Calculated properties

the isolated neutral F–Mn diatomic system (lowest electronic state found) was studied in scalar-relativistic r2SCAN, where its ε_HOMO(R = 0.4 Å) equals -4.65 eV, its ε_HOMO(R = 0.45 Å) equals -4.54 eV, its ε_HOMO(R = 0.5 Å) equals -4.38 eV, its ε_HOMO(R = 0.6 Å) equals -3.67 eV, its ε_HOMO(R = 0.7 Å) equals -3.53 eV and its ε_HOMO(R = 0.8 Å) equals -3.98 eV. Within DFT (r2SCAN), H in an interstitial position complexed with F in an interstitial position in quartz (SiO2) (P3221) (charge 0, C1 symmetry) is found to have a d(H–O) at the defect (72-atom host supercell, 1 k-point) of 0.972 Å, a H···O separation between the defect's hydrogen atom and the nearest acceptor it points towards in the 72-site cell with a single k-point of 2.091 Å, a d(F–Si) at the defect (72-atom host supercell, 1 k-point) of 1.616 Å and a net integrated spin magnetization of 0 μB. Within PBEsol ΔSCF on r2SCAN geometries, a Hf atom (bonded to 7 O at 2.09 to 2.27 Å; 2.3 Å from the defect's centre; 2.8 Å into the orthorhombic Hf0.5Zr0.5O2 from the electrode's outer plane that the polarization points away from) at an O vacancy (3.9 Å into the orthorhombic Hf0.5Zr0.5O2 from the electrode's outer plane that the polarization points away from) in a stack of orthorhombic Hf0.5Zr0.5O2 between W(001) electrodes with 6.0 more O per nm² (remark: atoms' shifts narrowly missed their lab check; one small model of the interface; the stack has a lower, rebuilt form; includes a wider rearrangement of the stack; a final state screened by an electron from the metal, up to 1 eV under the poorly screened one; the shift's zero is unsure by a few tenths of an eV; the frozen core made Hf's shifts 21% too large in test molecules) is found to have a core-level Hf 4f binding-energy shift (relative to the mean line 3 to 5.5 Å from the metal in the orthorhombic Hf0.5Zr0.5O2 without the defect) of -0.11 eV, an initial-state part of the Hf 4f shift (relative to the mean line 3 to 5.5 Å from the metal in the orthorhombic Hf0.5Zr0.5O2 without the defect) of 0.16 eV and a final-state (screening) part of the Hf 4f shift (relative to the mean line 3 to 5.5 Å from the metal in the orthorhombic Hf0.5Zr0.5O2 without the defect) of -0.27 eV. Within DFT (r2SCAN), interstitial H in amorphous In-Zn oxide (In:Zn = 2:1) (charge -1, with H bonded to In at 1.83 Å, In at 2.08 Å, In at 2.37 Å, and 2.42 Å from the nearest O) (remark: a learned potential made the glass; this method's wavenumbers just missed their lab check) is found to have a largest harmonic wavenumber of the hydrogen vibrations of 1396 cm⁻¹ and a Bader charge of H of -0.44 e. the Σ3 (55-7)/(-1-13)[1-10] asymmetric tilt grain boundary in fcc Al was studied in DFT (r2SCAN) (remark: a lower structure may exist), where its minimum Al-Al distance equals 2.69 Å. the reaction Ni(tmeda)Cl2(g) + 5/2 SiH4(g) → NiSi2(s) + tmeda(g) + 1/2 SiCl4(g) + 5 H2(g) (tmeda: tetramethylethylenediamine) was studied in ωB97M-V with measured sublimation enthalpies and rev-vdW-DF2's formation energy of the solid (remark: this method missed its lab check), where its 298 K reaction enthalpy equals -1.80 eV. As on the O site in monoclinic ZrO2 (P21/c) (charge +2, spin 1/2, on the O site with 3 Zr at a mean 2.09 Å, about C1 symmetry, nucleus: O with 4 Zr at 2.14 to 2.31 Å, 2.81 Å from the atom with the most spin) was studied in hybrid DFT (HSE06) (remark: this charge is never the stable one), where its p-orbital spin population in the atom's PAW sphere equals 0.029 electrons. the isolated neutral Na–Ag diatomic system (lowest electronic state found, relative to the separate atoms) was studied in scalar-relativistic PBE0 (remark: not checked against measurements), where its energy relative to the separated atoms at R = 0.2 Å equals 9478.5 eV, its energy relative to the separated atoms at R = 0.25 Å equals 5821.2 eV, its energy relative to the separated atoms at R = 0.3 Å equals 3814.7 eV, its energy relative to the separated atoms at R = 0.35 Å equals 2646.9 eV, its energy relative to the separated atoms at R = 0.4 Å equals 1905.3 eV and its energy relative to the separated atoms at R = 0.45 Å equals 1380.8 eV. H hopping between interstitial positions in Ir1 Si1 (Pnma) (at the highest saddle for diffusion along [010], H next to 2 Ir and 1 Si) was studied in DFT (r2SCAN), where its energy ħω of the lower of the two H modes transverse to the diffusion path (frozen lattice) equals 90 meV and its higher H vibrational frequency ħω normal to the jump path in a rigid host lattice equals 232 meV. Al/Sb-substituted TiO2 with the α-PbO2 crystal structure (2 Ti-site Al and 2 Ti-site Sb per 8 f.u.) (lowest arrangement found, stress-free, space group C2/c) was studied in HSE06 on r2SCAN+rVV10 geometries (remark: not checked against measurements; the α-PbO2-type cell's phonons weren't tested), where its calculated bandgap energy equals 4.18 eV. Within r2SCAN+rVV10//rev-vdW-DF2, the reaction Si(CH3)2(CHCH2)* → Si(CH3)2* + CH2CH* on Al-terminated θ-CuAl2(001) (remark: the same calculation in rev-vdW-DF2 missed its lab check) is found to have an Ea from the adsorbed reactant of 0.87 eV. Within LC-ωPBE-D3(BJ)/SMD//B3LYP-D4, the reaction of HBr with Al(OH)2(H2O)–OAl(OH)2(H2O) (model compound for Al2O3) that cleaves the Al–O linkage in aqueous solution (3 further explicit waters, etchant at 1 mol/L, its parts already together, an alternative to the lowest path found, a path on which the metal first binds the new group) (remark: this method missed its lab check; the metal has fewer neighbors than in many solids, so may react far more easily than its film; the metal may hold too few waters; ωB97M-V's barriers on metals are below measured ones; forms with a further bridge, which can be much lower, were left out) is found to have a Gibbs free energy of activation ΔG‡ at 25 °C for the greatest climb from the reactants or any previously reached minimum of 49.4 kJ mol⁻¹. Within r2SCAN+rVV10//rev-vdW-DF2, the reaction CCHCHCHO* → CCHCCHO* + H* on Mo(321) (remark: the same calculation in rev-vdW-DF2 missed its lab check) is found to have an Ea from the adsorbed reactant of 0.64 eV. The reaction Ga* + F* + HCOOH(g) → Ga(HCOO)* + HF(g) at a top Ga atom (originally bonded to 5 F) on GaF3(01-12) at its fivefold site (2.01 nm² cell) was studied in HSE06-D3(BJ)//r2SCAN+rVV10 (remark: not checked against measurements), where its energy change on ligand uptake equals -1.06 eV. A Ga atom (neighbours O at 1.81, 1.81 and 1.91 Å; H at 1.60 Å; nearest metal Zn at 2.72 Å; 1.6 Å from the defect) at an O vacancy holding two H (charge 0; as two H on metals; the missing O was bonded to 1 In, 2 Ga and 1 Zn; nearest metals Ga at 1.8 Å, Ga at 2.1 Å, In at 2.1 Å, Zn at 2.6 Å and Zn at 3.6 Å) in amorphous mixed oxide of indium, gallium and zinc in the atomic proportions 1:2:1 was studied in LAK on r2SCAN geometries (remark: such values missed their lab check; a learned potential made the glass; the sign means little, as η is near 1), where its C_Q (e²qQ/h) of ⁷¹Ga equals 19.4 MHz and its η (EFG) equals 0.99. the gas-phase dissociative ionization e⁻ + AlMeF2 → AlF2⁺ + CH3 + 2 e⁻ was studied in r2SCAN-D4//ωB97X-D3(BJ) (remark: not checked against measurements), where its 0 K thermochemical threshold energy equals 12.15 eV. PCl3 adsorbed on amorphous HfO2 with 6.7 OH/nm² (1.19 nm² cell, gas at 10 Pa) was studied in transition-state theory on ωB97M-V//r2SCAN+rVV10 (remark: not checked against measurements; one patch of a glass that a learned potential made), where its log10(equilibrium coverage) of the molecularly adsorbed species at 250 °C, as a fraction of sites and with reactions neglected equals -4.7. Within r2SCAN-D4//ωB97X-D3(BJ), the gas-phase ion-pair formation e⁻ + PH(NH2) → P(NH2)⁺ + H⁻ + e⁻ (remark: not checked against measurements; a structure keeps a stray imaginary mode) is found to have a 0 K thermochemical threshold energy of 10.09 eV. Within HISS, Li in an interstitial position complexed with Zn on a lattice site in c-Si (net spin 1 μB at charge 0 and 0 μB at charge -1) (remark: this method missed its lab check) is found to have a (0/-1) CTL above the VBM of 0.38 eV and a (0/-1) CTL below the CBM of 1.04 eV. HCl* → Cl* + H* on Cl-precovered Rh(111) (4.0 Cl atoms/nm²) (1.01 nm² cell) was studied in harmonic transition-state theory on r2SCAN+rVV10//rev-vdW-DF2 (remark: the same calculation in rev-vdW-DF2 missed its lab check on clean surfaces' barriers; an adsorbed state may be short-lived; the saddle is mainly another motion than the bond's breaking; the slab's lower magnetic state isn't used), where its log10 of the forward rate constant in s⁻¹ at 200 °C equals 12.9, its log10 of the forward rate constant in s⁻¹ at 300 °C equals 12.9 and its log10 of the forward rate constant in s⁻¹ at 400 °C equals 12.9. An O atom (neighbours Ga at 1.84 Å (which has 4 O), Zn at 1.86 Å (3 O), In at 2.17 Å (4 O); 2.33 Å from the defect) at an O vacancy (charge +1; the missing O was bonded to 1 In and 3 Zn; nearest metals In at 1.9 Å, Zn at 2.3 Å, Zn at 2.3 Å, Zn at 2.5 Å and Ga at 3.8 Å) in low-density amorphous InGaZnO4 (5.24 g/cm³) was studied in LAK on r2SCAN geometries (remark: not checked against measurements; a learned potential made the glass; this form is never the stable one in HSE06), where its Fermi contact coupling A_iso of ¹⁷O equals -82.0 MHz, its ¹⁷O hyperfine coupling Axx (smallest-magnitude principal value) equals -73.0 MHz, its principal ¹⁷O hyperfine coupling constant of intermediate magnitude equals -73.0 MHz and its principal ¹⁷O HFCC (largest in magnitude) equals -101 MHz. H in an interstitial position complexed with H in an interstitial position in 2H-WS2 (P63/mmc) (2H polytype, at the measured lattice, charge 0, atom: W with 6 S at 2.38 to 2.41 Å, 4.7 Å from the defect) was studied in r2SCAN ΔSCF (remark: such values missed their lab check, which had only other elements), where its W 4f core-level binding energy shift from the defect-free crystal equals -0.03 eV, its initial-state component of the tungsten 4f XPS chemical shift, referenced to the defect-free host equals -0.03 eV and its final-state term of the W 4f CLS (referenced to the defect-free bulk) equals 0.00 eV. the aqueous conversion of [Pb(SO4)(H2O)3] (distorted seesaw, singlet, ligand bound by 1 sulfuryl O) to [Pb(SO4)(H2O)4] (square pyramidal, singlet, ligand bound by 1 sulfuryl O) (balanced by liquid water; ligand, in any protonation state: sulfate) was studied in LC-ωPBE-D3(BJ)/SMD//B3LYP-D4 with no outer waters (remark: not checked against measurements), where its standard Gibbs energy change (ΔG°, 25 °C) equals 12.7 kJ mol⁻¹. gaseous Si(iPr)Cl3⁻ (doublet, anion of: trichloro(isopropyl)silane) was studied in ωB97X-D3(BJ), where its Hirshfeld charge q(Si) equals 0.17 e, its iPr group charge (Hirshfeld) equals -0.26 e, its minimum Hirshfeld charge on a single Cl atom equals -0.35 e, its max. Hirshfeld charge on one Cl atom equals -0.23 e, its Hirshfeld spin population on the Si atom equals 0.54 and its Hirshfeld spin population on the isopropyl ligand equals 0.06.